Simulation summary

## Ba4 Cl6 Se1 (Imm2, orthorhombic)
r2SCAN+rVV10 results
distance to the next valence band: 0.39 eV

## Ag3 S4 Sb1 (Pmn21, orthorhombic)
r²SCAN results
distance to the next valence band: 0.01 eV

## Ba1 O3 Pt1 (P63cm, hexagonal)
r²SCAN results
distance to the next valence band: 0.00 eV

## Cl5 Dy3 O6 Si2 (C2/m, monoclinic)
r²SCAN results
distance to the next valence band: 0.01 eV

## Ag3 Br2 F6 Sb1 (C2/m, monoclinic)
r²SCAN results
distance to the next valence band: 0.15 eV

## La1 Rb3 S6 Y2 (C2/m, monoclinic)
r2SCAN+rVV10 results
distance to the next valence band: 0.00 eV

## Cs2ZrI2Br4 (I4/mmm)
r2SCAN+rVV10 results
distance to the next valence band: 0.00 eV

## I6 Li2 Zr1 (R-3, rhombohedral)
r2SCAN+rVV10 results
distance to the next valence band: 0.00 eV